First-principles data

With SevenNet-0 (machine-learned potential), we obtain for CrPdOSe [Pm] (+0.8% uniaxial strain along [001]) an energy difference ΔE with respect to the unstrained lattice of -1.862 meV atom⁻¹ and a σ$_{uniaxial}$ (tensile > 0) of -3.054 GPa. With PET-OMat-S (machine-learned potential), we obtain for Ca$_{3}$P$_{2}$ [No. 164] (+2% uniaxial strain parallel to [11$\bar{2}$0]) (remark: doubtful: it relaxed to a cell whose proportions differ from the given one's by over 8%) an energy difference ΔE with respect to the unstrained lattice of 1.353 meV atom⁻¹ and a σ$_{uniaxial}$ (tensile > 0) of 0.838 GPa. Calculations on In$_{3}$PAsSb [No. 8] ((100) in-plane biaxial strain of +2.4%) with RPBE+D3 yield an energy difference ΔE with respect to the unstrained lattice of 9.936 meV atom⁻¹ and an average in-plane normal stress (+ tensile, − compressive) of 2.125 GPa. With GGA-PBE, we obtain for cubic perovskite cesium cadmium fluoride (-1% uniaxial strain along [110]) an energy difference ΔE with respect to the unstrained lattice of 0.351 meV atom⁻¹ and a σ$_{uniaxial}$ (tensile > 0) of -0.602 GPa.